First-principles data

formula	space group	system	method	result	experiment
orthorhombic BaLaN₃Sn₂	Cmcm, orthorhombic	-	DFT (r2SCAN)	density 6.61 g/cm³; energy above competing phases 2 meV/atom; cohesive energy 4.58 eV/atom	-
tetragonal Se₅Y₂Zn₂	P4̄m2, tetragonal	-	r2SCAN+rVV10	density 5.41 g/cm³; energy above competing phases 23 meV/atom; cohesive energy 4.40 eV/atom	-
orthorhombic Ge₂Sc₅	Ibam, orthorhombic	-	DFT (r2SCAN)	density 4.09 g/cm³; energy above competing phases 52 meV/atom; cohesive energy 4.63 eV/atom; states at Fermi level 0.68 per eV per atom	-
orthorhombic Cr₃Sn₅Y₂	Amm2, orthorhombic	-	DFT (r2SCAN)	density 6.77 g/cm³; energy above competing phases 63 meV/atom; cohesive energy 3.82 eV/atom; states at Fermi level 0.30 per eV per atom	-
tetragonal CuSrTi	I4/mmm, tetragonal	-	DFT (r2SCAN)	density 4.01 g/cm³; energy above competing phases 44 meV/atom; cohesive energy 3.51 eV/atom; states at Fermi level 0.56 per eV per atom	-
monoclinic FeN₄Sr₃Y	P2₁/m, monoclinic	-	DFT (r2SCAN)	density 4.73 g/cm³; energy above competing phases 49 meV/atom; cohesive energy 4.72 eV/atom; states at Fermi level 0.05 per eV per atom	-
monoclinic Al₃C₂Zr₅	C2/c, monoclinic	ISPIN = 1	DFT (r2SCAN)	density 5.42 g/cm³; cohesive energy 6.12 eV/atom; states at Fermi level 0.453 per eV per atom	-
trigonal AlBiF₄Se₂	P3, trigonal	-	r2SCAN+rVV10	density 5.15 g/cm³; energy above competing phases 96 meV/atom; cohesive energy 4.30 eV/atom	-
monoclinic MoNb₂O₆	P2₁/c, monoclinic	-	DFT (r2SCAN)	density 5.98 g/cm³; energy above competing phases 45 meV/atom; cohesive energy 6.50 eV/atom	-
orthorhombic MoO₄Sn	Pmn2₁, orthorhombic	-	r2SCAN+U	density 6.51 g/cm³	-
RhSbTeO6	Cc	-	r2SCAN+rVV10	density 6.99 g/cm³; energy above competing phases 63 meV/atom; cohesive energy 4.36 eV/atom	-
MgZrSe3	P21/m	-	r2SCAN+rVV10	density 4.88 g/cm³; energy above competing phases 13 meV/atom; cohesive energy 4.70 eV/atom	-
rhombohedral Mn₃Ti₂Zr₃	R3̄m, rhombohedral	-	DFT (r2SCAN)	density 6.22 g/cm³; energy above competing phases 30 meV/atom; cohesive energy 4.58 eV/atom; states at Fermi level 0.81 per eV per atom	-
hexagonal C₂Mg	P6/mmm, hexagonal	-	DFT (r2SCAN)	density 1.72 g/cm³; cohesive energy 5.09 eV/atom; states at Fermi level 0.246 per eV per atom	C2Mg (tetragonal, P42/mnm): density 2.1 g/cm³
monoclinic AuTaTe₅W	P2/c, monoclinic	-	r2SCAN+rVV10	density 9.32 g/cm³; energy above competing phases 46 meV/atom; cohesive energy 4.31 eV/atom; states at Fermi level 0.33 per eV per atom	-
Be(SCN)2	P-4m2	-	r2SCAN+rVV10	density 1.98 g/cm³; energy above competing phases 312 meV/atom; cohesive energy 5.06 eV/atom	-
orthorhombic Ga₃Se₄	Pnma, orthorhombic	-	r2SCAN+rVV10	density 4.68 g/cm³; energy above competing phases 24 meV/atom; cohesive energy 3.51 eV/atom	-
rhombohedral Al₉Pd₃Sm	R32, rhombohedral	-	DFT (PBEsol)	density 5.20 g/cm³; energy above competing phases 3 meV/atom; states at Fermi level 0.17 per eV per atom	-
triclinic Al₂CuO₆Sb	P1̄, triclinic	-	r2SCAN+rVV10	density 5.49 g/cm³; energy above competing phases 75 meV/atom; cohesive energy 5.44 eV/atom	-
monoclinic AlCu₂Ta	P2₁, monoclinic	-	DFT (r2SCAN)	density 10.15 g/cm³; energy above competing phases 44 meV/atom; cohesive energy 5.04 eV/atom; states at Fermi level 0.45 per eV per atom	-
VMn5C2	P21/m	-	DFT (r2SCAN)	density 6.91 g/cm³; energy above competing phases 153 meV/atom; cohesive energy 4.56 eV/atom; states at Fermi level 0.43 per eV per atom	-
PbGe2O6	P-31m	-	DFT (r2SCAN)	density 7.67 g/cm³; cohesive energy 4.61 eV/atom	-
NiMo2N3	P63/mmc	-	DFT (r2SCAN)	density 8.39 g/cm³; energy above competing phases 64 meV/atom; cohesive energy 5.42 eV/atom; states at Fermi level 0.34 per eV per atom	-
tetragonal CaCdTe₂	P4̄2₁m, tetragonal	-	DFT (r2SCAN)	density 5.23 g/cm³; energy above competing phases 102 meV/atom; cohesive energy 3.07 eV/atom	-